Calculated properties

1. In3NPAs (P3m1): PBE mean density of states in a window of roughly ±0.4 eV centred on E_F 0.113 states/eV per atom
2. HfZrCN (R3m), Pb incorporated on the Zr sublattice, Pb doping level: 12.5%: PBE mean density of states in a window of roughly ±0.4 eV centred on E_F 0.248 states/eV per atom
3. TiTaC2 (R-3m): BLYP mean density of states in a window of roughly ±0.4 eV centred on E_F 0.294 states/eV per atom
4. Si4C (Cm): optB88-vdW mean density of states in a window of roughly ±0.4 eV centred on E_F 0.142 states/eV per atom
5. Al4HfZrC5 (Cm): LDA mean density of states in a window of roughly ±0.4 eV centred on E_F 0.158 states/eV per atom
6. W2MoCrC4 (Pmm2), Re incorporated on the W sublattice (site 1 of 2), Re doping level: 25%: SCAN mean density of states in a window of roughly ±0.4 eV centred on E_F 0.190 states/eV per atom
7. NaAgSc2TeSe3 (Pmmm): PBEsol mean density of states in a window of roughly ±0.4 eV centred on E_F 0.259 states/eV per atom
8. ScInGa2Se6 (P-3m1), neutral Se monovacancy (next to 1 Ga and 3 In), 40-atom supercell: PBE mean density of states in a window of roughly ±0.4 eV centred on E_F 0.295 states/eV per atom